Calculated properties

formula & symmetry & system & functional & result \\
\hline
Pb₄CdS₃Se₂ & I4/mmm, no. 139 & -1.2% uniaxial strain parallel to [001] & PET-OMat-S (machine-learned potential) & strain energy 1.278 meV per atom; uniaxial stress (tension positive) -1.277 GPa \\
CsRbBrI & P4/mmm, no. 123 & -2% uniaxial strain parallel to [100] & optB88-vdW & strain energy 1.073 meV per atom; uniaxial stress (tension positive) -0.168 GPa \\
K₄Li₂AlGaP₄ & I222, no. 23 & (001) in-plane biaxial strain of +0.75% & MACE-MPA-0+D3(BJ) (machine-learned potential) & strain energy 0.584 meV per atom; average in-plane normal stress (+ tensile, − compressive) 0.556 GPa \\
θ-tantalum nitride & - & -3.6% biaxial strain in (101̄0), no Poisson relaxation & HSE03 & strain energy 90.87 meV per atom; average in-plane normal stress (+ tensile, − compressive) -41.20 GPa \\
In₃Ga₃NP₄As & P1, no. 1 & +1.5% biaxial strain in (010), no Poisson relaxation & r2SCAN+D4 & strain energy 5.827 meV per atom; average in-plane normal stress (+ tensile, − compressive) 2.847 GPa \\
CoNi₂Ga & P4/mmm, no. 123 & (001) in-plane biaxial strain of -2% & SevenNet-l3i5 (machine-learned potential) & strain energy 5.761 meV per atom; average in-plane normal stress (+ tensile, − compressive) -4.244 GPa \\
barium zincate & P3₁21, no. 152 & (101̄0) in-plane biaxial strain of -1.6% & PET-MAD-S 1.6 (machine-learned potential) & strain energy 3.382 meV per atom; average in-plane normal stress (+ tensile, − compressive) -2.025 GPa \\
La₂Pt₈NiPd & P6/mmm, no. 191 & (101̄0) in-plane biaxial strain of -1% & PET-OMAD-S (machine-learned potential) & strain energy 3.138 meV per atom; average in-plane normal stress (+ tensile, − compressive) -2.825 GPa \\
CsCl-type iron monoaluminide & - & (111) in-plane biaxial strain of +0.8% & EAM (force field) & strain energy 0.956 meV per atom; average in-plane normal stress (+ tensile, − compressive) 1.393 GPa \\
BaBF5 & Pmn21 & +1% biaxial strain in the (001) plane & DFT-r2SCAN & strain energy 0.330 meV per atom; average in-plane normal stress (+ tensile, − compressive) 0.926 GPa \\
Na₂FeC₅N₆H₄O₃ & Pnnm, no. 58 & (001) in-plane biaxial strain of -2% & DFT-PBEsol & strain energy 0.920 meV per atom; average in-plane normal stress (+ tensile, − compressive) -0.571 GPa \\
Ag₂Cd₂InGa & Pm, no. 6 & (001) in-plane biaxial strain of +3.6% & PET-OMAD-S (machine-learned potential) & strain energy 10.28 meV per atom; average in-plane normal stress (+ tensile, − compressive) 2.200 GPa \\